Calculated properties

Calculations on KMg4As3 (R-3m, rhombohedral) with HSE06 yield a calculated band gap of 1.54 eV.